shorted capacitor with tetragonal (P42/nmc) Hf0.5Zr0.5O2(100) meeting the terminal Ta plane of TaN(111) at both interfaces, 8 cation planes thick, ordered alloy, clamped to the polar phase's lattice, pseudocubic indices, fourfold axis in the plane along the polar phase's long axis, rock-salt TaN strained to fit the film, abrupt single-domain model | HSE06 band edges on the r²SCAN+rVV10 line-up (remark: this method missed its lab check; some inner layers became distorted; an electrode reconstructed; rough, as the potential in the film isn't linear) | ΦBn averaged over both interfaces 0.93 eV | ΦBp (mean of top and bottom interfaces) 4.92 eV
shorted capacitor of tetragonal (P4mm) PbZr0.5Ti0.5O3 (001) between Ru(0001) electrodes, 11 cation planes thick, ending in PbO, ordered alloy, hcp Ru strained to fit the film, single domain | PBEsol on r²SCAN+rVV10 geometries (remark: the same calculation in HSE06 missed its lab check; an interface reacted) | electron Schottky barrier height with polarization pointing away from the interface 0.65 eV | Φn (P pointing toward the interface) 1.22 eV | hole barrier height for polarization directed away from the interface 1.74 eV | hole barrier height for polarization directed toward the interface 1.16 eV